RuNiGe₂ (P2₁), biaxially strained by -3% in the (010) plane by SevenNet-0 (machine-learned potential) -> V/N 13.9 Å³ per atom
BaAl₂HfO₆ (P4/mmm) by MACE-MPA-0 (machine-learned potential) -> Voigt–Reuss–Hill shear modulus 89.83 GPa, E_VRH 231.0 GPa, elastic stiffness constant C11 274.1 GPa, elastic stiffness constant C12 174.1 GPa, elastic stiffness constant C13 106.7 GPa, elastic stiffness constant C33 298.6 GPa